{"compound": "MgZrH6", "space_group": "R-3m, #166", "method": "PET-OMAD-S (machine-learned potential)", "bulk modulus [GPa]": 95}
{"compound": "LaLuAl2O6", "space_group": "P-3m1, #164", "method": "MACE-MPA-0 (machine-learned potential)", "bulk modulus [GPa]": 151}